formula	space group	system	functional	remark	result	lab value
Sc	R-3m	-1% biaxial strain in the (0001) plane	DFT-PBEsol	-	a-axis length 3.223 Å; lattice constant c 23.25 Å; D_calc 3.212 g/cc; avg. NN distance rNN 3.171 Å; distance from scandium to the closest atom in its first coordination shell 3.159 Å; d_max from Sc to its first coordination shell 3.223 Å	unstrained Sc (hexagonal close packed, P63/mmc): density 2.989 g/cm³ (298 K)
lanthanum yttriate	P-3m1	(10-10) plane strained biaxially by +0.5%	HSE06@PBE	-	calculated bandgap energy 5.75 eV	-
Cr3Fe3Sn2	P-6m2	-	vdW-DF-C09	-	volume per atom 13.8 Å3/atom	-
MgCdCo4O6	P3m1	(0001) plane strained biaxially by +2.25%	PET-OMat-S (machine-learned potential)	-	volume per atom 13.3 Å3/atom	-
RbLiTa2O6	Pmm2	uniaxial strain ε = +2% along [100]	SCAN	-	electron band mass 0.51 mₑ	-
zirconium(IV) silicate	P2	lattice parameters set to TiSiO4 values	DFT-HSE06	-	calculated bandgap energy 6.62 eV	unstrained ZrSiO4 (amorphous): band gap 6.0 eV
tetragonal zirconium(IV) oxide	-	uniaxial strain ε = +2% along [110]	PBE0	-	calculated min. direct gap 6.407 eV	ZrO2 (tetragonal, P42/nmc): smallest direct gap 5.87 eV (film, nanostructure, 5 nm layers in Al2O3 nanolaminate, Al2O3 absorption subtracted, optical transmission and reflection)
Ge2ZrSnO6	Fm-3m	-	DFT (LDA)	without LO-TO splitting	top zone-centre optical mode 893 cm-1	-